GaScB₂O₆ in R-3, #148 | r2SCAN | hole effective mass (harmonic mean over directions): 2.094 m_0
TiCaBr₅ in C2/c, #15 | r²SCAN+D3(BJ) (remark: doubtful) | hole effective mass (harmonic mean over directions): 4.583 m_0
Si₄H₈N₂S₂ in C2/c, #15, -2% biaxial strain in the (100) plane | rVV10 | hole effective mass (harmonic mean over directions): 4.248 m_0 | energy relative to the unstrained structure: 0.735 meV per atom | direction-averaged in-plane stress σ_ip (positive for tension): -0.440 GPa
ordered Ga₁.₅Al₀.₅O₃ in Cmc2₁, #36 | r2SCAN (remark: doubtful) | hole effective mass (harmonic mean over directions): 1.397 m_0
BeNaKGeCl₆ in R3, #146, -1% biaxial strain in the (0001) plane | r2SCAN (remark: doubtful) | hole effective mass (harmonic mean over directions): 4.396 m_0
MgSrS₂O₈ in R-3, #148 | PBEsol (remark: doubtful) | hole effective mass (harmonic mean over directions): 2.966 m_0
Ge₄SO₇ in R3, #146 | r2SCAN (remark: doubtful) | hole effective mass (harmonic mean over directions): 1.414 m_0
C₄H₆N₆O₃ in C2/c, #15, at 2 GPa | TASK (remark: doubtful) | hole effective mass (harmonic mean over directions): 4.533 m_0
ordered Cs₁.₅Rb₀.₅Se in I-42d, #122 | LDA (remark: doubtful) | hole effective mass (harmonic mean over directions): 2.753 m_0
PbSnCaSrTe₄ in P2/m, #10, +1% uniaxial strain along [010] | r2SCAN | hole effective mass (harmonic mean over directions): 0.299 m_0
Nb₂O₅ (niobium pentoxide) in P-1, #2 | AK13 | hole effective mass (harmonic mean over directions): 1.228 m_0
C7H11NO5 in P-1, -1% uniaxial strain along [010] | r²SCAN+D3(BJ) (remark: doubtful) | hole effective mass (harmonic mean over directions): 6.033 m_0
ordered AlP₀.₆₂₅Sb₀.₃₇₅ in Amm2, #38 | r2SCAN | hole effective mass (harmonic mean over directions): 0.358 m_0 | Hill-averaged shear modulus G_H: 42.54 GPa | modulus of elasticity (Hill average): 107.2 GPa | Poisson's ratio ν_H in the Hill approximation: 0.260 | Vickers hardness predicted by an empirical model: 6.424 GPa
SrCsCO₃F in P-6m2, #187, -1% biaxial strain in the (11-20) plane | TASK (remark: doubtful) | hole effective mass (harmonic mean over directions): 2.415 m_0
Sc₂Ba₂O₅ in P4/mmm, #123 | r2SCAN (remark: doubtful) | hole effective mass (harmonic mean over directions): 1.215 m_0
CoTeCl in P2₁/m, #11 | rev-vdW-DF2 (remark: doubtful) | hole effective mass (harmonic mean over directions): 1.687 m_0